Calculations on the reaction NiCl2* + H* → NiCl* + HCl* on the Al/Ni-terminated NiAl(110) surface with optB88-vdW//rev-vdW-DF2 (remark: this method puts whole depositions too far uphill) yield a reaction energy (each species adsorbed separately) of 1.21 eV.
With rev-vdW-DF2, we obtain for the reaction CHNH* → CH* + NH* on Al-terminated Al3Ta(110) (remark: not checked against measurements) a reaction energy (each species adsorbed separately) of -0.93 eV.
With RPBE//rev-vdW-DF2, we obtain for the reaction CH3N* → CH3* + N* on Si-terminated C54-TiSi2(111) (remark: not checked against measurements) a reaction energy (each species adsorbed separately) of -0.34 eV.
With RPBE//rev-vdW-DF2, we obtain for *CH3CCHC(CH3)O → *CH3CCHCCH3 + *O on the Co/Si-terminated CoSi(100) facet (remark: not checked against measurements) a reaction energy (each species adsorbed separately) of -0.04 eV.
Calculations on the reaction CH3NCH2CHN(CH3)CH3* → CH3NCH2CHN(CH2)CH3* + H* on Ni/Si-terminated NiSi(111) with rev-vdW-DF2 (remark: not checked against measurements) yield a reaction energy (each species adsorbed separately) of -0.17 eV.
Calculations on CH3C(CH2)2NH2* → CH3C(CH)(CH2)NH2* + H* on the Mo/N-terminated β-Mo2N(001) surface with rev-vdW-DF2 (remark: not checked against measurements) yield a reaction energy (each species adsorbed separately) of 0.02 eV.
With RPBE//r2SCAN+rVV10, we obtain for the etch step *WBr2 + *Br → WBr3(g) (the W is an adatom, and takes Br from the terrace) on W(110) with 0.9 Br per nm² on its terrace (1.13 nm² cell) (remark: not checked against measurements) a reaction energy (to the adsorbed products, before desorption) of 0.85 eV.
Calculations on the reaction Hf(NMe2)4 → C8H23HfN4* + H* (by C-H scission; Hf(NMe2)4 = tetrakis(dimethylamido)hafnium) at a full inhibitor layer of aniline (bound by aniline → C6H6N* + ½ H2; 2.0 per nm²) on clean Co(0001) surface (1.47 nm² cell) with r2SCAN+rVV10 (remark: not checked against measurements; the inhibitors move aside, over an unknown barrier) yield a reaction energy (from the separated reactants to the adsorbed products) of -0.42 eV.
Calculations on the reaction MoOCl4* → MoCl4* + O* on Si-terminated hexagonal MoSi2(10-11) with optB88-vdW//rev-vdW-DF2 (remark: this method puts whole depositions too far uphill; the surface itself rearranges) yield a reaction energy (each species adsorbed separately) of 0.08 eV.
With rev-vdW-DF2//r2SCAN+rVV10, we obtain for the etch step (*Si)3Si(OH) + HBr(g) → (*Si)3SiBr + H2O(g) (HBr replacing OH) on (111)-oriented Si with 100% of its top-layer atoms carrying one OH apiece (1.15 nm² cell) (remark: not checked against measurements) a reaction energy (from the separated reactants to the separated products) of -0.33 eV, a reaction energy (from the separated reactants to the adsorbed products, before desorption) of -0.55 eV and a desorption energy of the gaseous product of 0.22 eV.
With r2SCAN+rVV10//rev-vdW-DF2, we obtain for the reaction of adsorbed Al(C2H5)3Cl with adsorbed TiCl3 to give adsorbed Al(C2H5)2Cl and adsorbed Ti(C2H5)Cl3 on Al-terminated γ-TiAl(110) (remark: this method puts whole depositions too far uphill; the energy of spin polarization is rev-vdW-DF2's; the slab's lower magnetic state isn't used) a reaction energy (each species adsorbed separately) of -1.06 eV.
With optB88-vdW//rev-vdW-DF2, we obtain for the elementary step IrCl2* + H* → IrCl* + HCl* on Ir(111) (remark: this method puts whole depositions too far uphill; a bond is so stretched that an adsorbate may be little more than its pieces) a reaction energy (each species adsorbed separately) of 0.95 eV.
Calculations on *NH2 → *NH + *H on the N/Ti-terminated TiN(100) facet with r2SCAN+rVV10//rev-vdW-DF2 (remark: not checked against measurements) yield a reaction energy (each species adsorbed separately) of 1.07 eV.
Calculations on conversion of the ring species cyclo[CH2CH2CH2CHCH]* to cyclo[CH2CH2CHCHCH]* with release of H* onto Rh(111) with RPBE//rev-vdW-DF2 (remark: not checked against measurements) yield a reaction energy (each species adsorbed separately) of -0.02 eV.
Calculations on the reaction N-H* + MoOF4 → N-MoOF3* + HF on NH2/NH-terminated amorphous Si3N4 (4.3 NH2/nm², 4.3 NH/nm²) (1.16 nm² cell) with r2SCAN+rVV10 (remark: not checked against measurements; its edge-sharing tetrahedra may be unusually reactive; one patch of a glass that a learned potential made; the slab has a lower form) yield a reaction energy (from the separated reactants to the adsorbed products) of -0.92 eV, a reaction energy (from the separated reactants to the separated products) of -0.35 eV, a reaction energy (from the separated reactants to the separated products, with the surface annealed) of -0.56 eV and a desorption energy of the gaseous product of 0.57 eV.
Calculations on the reaction O-H* + MoO2(acac)2 → O-MoO2(acac)* + Hacac (MoO2(acac)2 = bis(acetylacetonato)dioxomolybdenum) on Mo native oxide, modeled as a-MoO3 with 4.1 OH/nm² (1.46 nm² cell) with optB88-vdW//r2SCAN+rVV10 (remark: not checked against measurements; a structure isn't fully relaxed; one patch of a glass that a learned potential made) yield a reaction energy (from the separated reactants to the separated products) of -0.73 eV and a desorption energy of the gaseous product of 0.59 eV.
Calculations on the reaction O-H* + Hf(NMe2)4 → O-Hf(NMe2)3* + HNMe2 (Hf(NMe2)4 = tetrakis(dimethylamido)hafnium) at a full inhibitor layer of dichlorodimethylsilane (bound by SiMe2Cl2 + H* → SiC2H6Cl* + HCl; 2.8 per nm²), less one molecule per cell, on amorphous SiO2 with 4.1×10¹⁴ OH/cm² (1.45 nm² cell) with rev-vdW-DF2//r2SCAN+rVV10 (remark: not checked against measurements; one patch of a glass that a learned potential made; the slab has a lower form) yield a reaction energy (from the separated reactants to the adsorbed products) of -1.55 eV and a reaction energy (from the separated reactants to the separated products) of -1.05 eV.
Calculations on the reaction Al(Me-amd)* → Al* + Me-amd* on Al/Ir-terminated IrAl(110) (Me-amd: N,N'-dimethylacetamidinate) with rev-vdW-DF2 (remark: this method puts whole depositions too far uphill) yield a reaction energy (each species adsorbed separately) of 0.90 eV.
Calculations on the reaction Hf(NEtMe)4 → HfC12H32N4(H)* (in which the surface's O-H bond parts, with what it took from the surface in brackets; Hf(NEtMe)4 = tetrakis(ethylmethylamido)hafnium) at a full inhibitor layer of butylphosphonic acid (bound by BuPO3H2 + OH* → PC4H10O3* + H2O; 3.3 per nm²), less one molecule per cell, on amorphous HfO2 with 6.7×10¹⁴ OH/cm² (1.19 nm² cell) with rev-vdW-DF2//r2SCAN+rVV10 (remark: not checked against measurements; one patch of a glass that a learned potential made) yield a reaction energy (from the separated reactants to the adsorbed products) of -1.70 eV.
With r2SCAN+rVV10//rev-vdW-DF2, we obtain for the reaction cyclo[CH(SiH3)CHCHCHCH]* → cyclo[CH(SiH2)CHCHCHCH]* + H* on Si-terminated PtSi(011) (axes b < a < c) (remark: not checked against measurements) a reaction energy (each species adsorbed separately) of -1.06 eV.
Calculations on the elementary step SiCH3* → CH3* + Si* on the Si-terminated (110) surface of Mo3Si with rev-vdW-DF2 (remark: not checked against measurements) yield a reaction energy (each species adsorbed separately) of 0.12 eV.
Calculations on the reaction O-H* + SiMe2(NMe2)2 → O-SiMe2(NMe2)* + HNMe2 (with further changes of bonds; SiMe2(NMe2)2 = bis(dimethylamino)dimethylsilane) on a-WO3 with 4.1 OH/nm² (W native oxide model) (1.46 nm² cell) with rev-vdW-DF2//r2SCAN+rVV10 (remark: not checked against measurements; one patch of a glass that a learned potential made; other bonds change too) yield a reaction energy (from the separated reactants to the adsorbed products) of -2.01 eV, a reaction energy (from the separated reactants to the separated products) of -1.57 eV and a desorption energy of the gaseous product of 0.44 eV.
With rev-vdW-DF2//r2SCAN+rVV10, we obtain for the reaction [C2H3O2]* + HfCp2Cl2 → Cl* + [C2H3O2]Hf(C5H5)2Cl* (HfCp2Cl2 = dichlorobis(cyclopentadienyl)hafnium) at a full inhibitor layer of acetic acid (bound by AcOH → C2H3O2* + ½ H2; 7.6 per nm²), less one molecule per cell, on bare Ru(0001) (1.57 nm² cell) (remark: not checked against measurements) a reaction energy (from the separated reactants to the adsorbed products) of -0.61 eV.
Calculations on the reaction Ru(PF3)* → Ru* + PF3* on Al-terminated RuAl(100) with optB88-vdW//rev-vdW-DF2 (remark: this method puts whole depositions too far uphill; an adsorbate has partly split) yield a reaction energy (each species adsorbed separately) of -0.02 eV.
Calculations on scission of chemisorbed CH3C(CH3)C(CH3)CH3 into adsorbed CH3C(CH2)C(CH3)CH3 and adsorbed H on CsCl-type RuSi(110) with Ru/Si termination with rev-vdW-DF2 (remark: not checked against measurements) yield a reaction energy (each species adsorbed separately) of 0.17 eV.
With r2SCAN on r2SCAN+rVV10 geometries, we obtain for the reaction Si-F + H2 → Si-H + HF of one molecule with one Si-F bond in amorphous Si36F8O68 representing fluorosilicate glass (SiOF) with 7 at.% F (at one 1.59 Å bond picked as typical, with the attacked Si bonded to 1 F and 3 O, and the leaving F to 1 Si) (remark: the same calculation in r2SCAN+rVV10 missed its lab check on reaction energies; the glass is a bond-switching model) a reaction energy (from the free gas and the empty glass, with the by-product removed to the gas, negative if favourable) of 1.47 eV.
Calculations on the reaction Ta((CH3)3CN)(N(CH3)2)2(NH)* → Ta((CH3)3CN)(N(CH3)2)2* + NH* on N-terminated ε-TaN(10-11) with RPBE//rev-vdW-DF2 (remark: this method puts whole depositions too far uphill) yield a reaction energy (each species adsorbed separately) of -0.75 eV.
With optB88-vdW//rev-vdW-DF2, we obtain for *(CH3)2NNH2 → *CH3N(CH3)NH + *H on the Hf/N-terminated HfN(100) facet (remark: not checked against measurements; the program warned about an electronic state) a reaction energy (each species adsorbed separately) of -1.01 eV.
Calculations on the reaction Mo(MeCp)(CO)2(NO) → Mo(MeCp)(CO)(NO)* + CO (Mo(MeCp)(CO)2(NO) = dicarbonyl(methylcyclopentadienyl)(nitrosyl)molybdenum) on hydroxylated monoclinic ZrO2(-111), with 4.5 bridging OH per nm² (1.33 nm² cell) with optB88-vdW//r2SCAN+rVV10 (remark: not checked against measurements) yield a reaction energy (from the separated reactants to the adsorbed products) of -0.41 eV, a reaction energy (from the separated reactants to the separated products) of -0.17 eV and a desorption energy of the gaseous product of 0.24 eV.
With RPBE//rev-vdW-DF2, we obtain for the loss of SiH2 from adsorbed cyclo[C(CH2CH3)(SiH2)CHCHCHCH] to give EtCp(ads) and SiH2(ads) on IrSi(011) terminated by silicon (cell setting b < a < c) (remark: not checked against measurements) a reaction energy (each species adsorbed separately) of -0.11 eV.
With r2SCAN+rVV10//rev-vdW-DF2, we obtain for *CH3N(CH2)CH2CH2N(CH3)CH3 → *CH3N(CH)CH2CH2N(CH3)CH3 + *H on the Al/Co-terminated CoAl(110) facet (remark: not checked against measurements; the slab's lower magnetic state isn't used) a reaction energy (each species adsorbed separately) of -0.50 eV.
Calculations on the reaction Al(CH3)BrCl* → Al(CH3)Br* + Cl* on Al/Sc-terminated Al3Sc(111) with r2SCAN+rVV10//rev-vdW-DF2 (remark: this method puts whole depositions too far uphill) yield a reaction energy (each species adsorbed separately) of -0.14 eV.